Calculated properties

Ag_Mo defect in a free-standing 2H-MoSe2 monolayer was studied in r2SCAN+rVV10 with spin–orbit coupling (remark: such values missed their lab check), where its (-/2-) charge transition level above the VBM equals 1.89 eV, its (-/2-) charge transition level below the CBM equals -0.43 eV and its CTL (-1/-2) w.r.t. vacuum equals -3.59 eV. Within HSE, Fe replacing Al in indium aluminum phosphide InAlP2 in P-4m2 (remark: less sure for a partly filled d or f shell; this method missed its lab check) is found to have a (0/-) charge transition level above the VBM of 0.74 eV and a (0/-) charge transition level below the CBM of 1.53 eV. Within r²SCAN, the S-B pair (S_N–B_Al) in aluminum nitride AlN (lowest-energy configuration for each charge state) (remark: not checked against measurements) is found to have a (+/-) charge transition level above the VBM of 4.53 eV, a rate of change with pressure of E_T − E_V for the (+1/-1) level of 15 meV/GPa and a pressure coefficient of E_C − ε(+1/-1) of 27 meV/GPa. Pt replacing Sr in cubic O3SrTi in Pm-3m was studied in DD-RSH-CAM (remark: spin-orbit coupling matters here, and is left out; less sure for a partly filled d or f shell), where its (2+/0) charge transition level above the VBM equals 1.75 eV and its (2+/0) charge transition level below the CBM equals 2.51 eV. Within HSE, Se on N's site in Si2CN4 in Aea2 (on the 8b site with 1 C neighbours at a mean 1.21 Å) (remark: the host's gap may be too narrow; this method missed its lab check) is found to have a (+/0) charge transition level above the VBM of 2.57 eV, a (+/0) charge transition level below the CBM of 3.21 eV, a (0/-) charge transition level above the VBM of 3.63 eV and a (0/-) charge transition level below the CBM of 2.16 eV. Br replacing Sb in aluminum antimonide AlSb was studied in G₀W₀@r2SCAN + r2SCAN+rVV10 relaxation energies (remark: spin-orbit coupling matters here, and is left out; not converged with the cell's size; not checked against measurements), where its (2+/0) charge transition level above the VBM equals 0.97 eV. The F-vacancy pair (F_i–V_In) in bixbyite In2O3 in Ia-3 (6-fold O-coordinated In site, mean distance 2.19 Å, total magnetic moment 2 μB for q = 0 and 1 μB for q = -1) was studied in DD-r2SCAN (remark: the same atoms are lower as another defect; one charge is never the lowest (negative U)), where its (0/-) charge transition level above the VBM equals 2.51 eV and its (0/-) charge transition level below the CBM equals 1.01 eV. an extra Be atom in FSG dielectric (SiOF) (7% F) (average of the lowest-energy sites of the cells) was studied in HSE06 on r2SCAN geometries (remark: not checked against measurements; the glass is a bond-switching model), where its (2+/0) charge transition level above the VBM equals 3.74 eV. Experimentally, Si (Fd-3m) has a defect level below the conduction band of 0.62 eV (for Ir, donor, substitutional, DLTS). Within r²SCAN, a substitutional Ir impurity in Si (total magnetization (μB): 0 for q = +1, 1 for q = 0) (remark: this method missed its lab check) is found to have a (+/0) charge transition level above the VBM of 0.44 eV and a (+/0) charge transition level below the CBM of 0.34 eV. Within G₀W₀@r2SCAN + r2SCAN relaxation energies, Ag replacing Ge in α-quartz GeO2 (remark: less sure for a partly filled d or f shell; an unsure finite-size correction; the host's gap may be too narrow; not converged with the cell's size; not checked against measurements) is found to have a (2-/3-) charge transition level above the VBM of 5.43 eV. Within r2SCAN with HSE06 band edges, the Ni interstitial in cubic O3Sc2 in Ia-3 (remark: a lower state may be missing; less sure for a partly filled d or f shell; the host's gap may be too narrow) is found to have a (2+/+) charge transition level above the VBM of 3.12 eV, a (2+/+) charge transition level below the CBM of 2.58 eV, a (+/0) charge transition level above the VBM of 3.60 eV and a (+/0) charge transition level below the CBM of 2.09 eV. In experiments on ZnS (phase not stated), the defect level below the conduction band is 0.35 eV (for Sc, donor, Zn site). Within HSE, Sc on Zn's site in zinc-blende ZnS in F-43m (net spin 0 μB at charge +1 and 1 μB at charge 0) is found to have a (+/0) charge transition level above the VBM of 3.03 eV and a (+/0) charge transition level below the CBM of 0.34 eV.